Simulation summary

Zn3V2O8 (No. 212) by r²SCAN → calculated density 4.91 g/cm³, E_coh per atom 4.94 eV/atom; vs expt.: Zn3V2O8 (Cmce): density 5000 kg/m³
Ca2PdC6 (R-3m) by r²SCAN → calculated density 3.42 g/cm³, energy above the convex hull of competing phases 39 meV/atom, E_coh per atom 6.19 eV/atom, DOS at EF 0.31 per eV per atom
CuHg2GaS4 (No. 82) by r²SCAN → calculated density 6.26 g/cm³, energy above the convex hull of competing phases 17 meV/atom, E_coh per atom 2.89 eV/atom
W4CoNiB4 (No. 47) by r²SCAN → calculated density 14.60 g/cm³, energy above the convex hull of competing phases 1 meV/atom, E_coh per atom 7.03 eV/atom, DOS at EF 0.38 per eV per atom
HgIn4Te7 (No. 5) by r²SCAN+rVV10 → calculated density 6.05 g/cm³, energy above the convex hull of competing phases -1 meV/atom, E_coh per atom 2.78 eV/atom
LaZr4Ru3Sn (No. 129) by r²SCAN → calculated density 7.95 g/cm³, energy above the convex hull of competing phases 25 meV/atom, E_coh per atom 6.11 eV/atom, DOS at EF 0.38 per eV per atom
Pd5AuGe (No. 123) by r²SCAN → calculated density 11.96 g/cm³, energy above the convex hull of competing phases 9 meV/atom, E_coh per atom 4.24 eV/atom, DOS at EF 0.36 per eV per atom
BaZn2As2 (No. 164) by r²SCAN+rVV10 → calculated density 5.85 g/cm³, energy above the convex hull of competing phases 46 meV/atom, E_coh per atom 3.14 eV/atom
Ni6CdZnB4 (No. 181) by r²SCAN → calculated density 8.06 g/cm³, energy above the convex hull of competing phases 42 meV/atom, E_coh per atom 4.82 eV/atom, DOS at EF 0.22 per eV per atom
Be2Cl3F (I41/acd) by GGA-PBEsol → calculated density 1.75 g/cm³, energy above the convex hull of competing phases 8 meV/atom
Na16Hg3Te8 (No. 139) by r²SCAN+rVV10 → calculated density 4.11 g/cm³, energy above the convex hull of competing phases 40 meV/atom, E_coh per atom 2.44 eV/atom
RbSc15O4 (No. 187) by r²SCAN → calculated density 3.43 g/cm³, E_coh per atom 4.84 eV/atom, DOS at EF 0.513 per eV per atom